Calculated properties

At the HISS+SOC level, the (100) face of CaZrV₂O₈ (space group I4̄m2, No. 119) (7.0 Å thick film) shows a calculated minimum direct band gap of 5.202 eV.
According to DFT (LDA), Zr2InGa2 (space group P4/mbm) has a near-Fermi-level density of states (DOS, window half-width ≈ 0.4 eV) of 0.486 states/eV per atom.
At the r²SCAN+rVV10 level, Al4P2AsSb (space group P3m1) shows an average electron effective mass of 0.37 mₑ.
At the PET-MAD-S 1.6 (machine-learned potential) level, La4PtSeTeS (space group Imma) shows a formation energy of -1.9 eV per atom.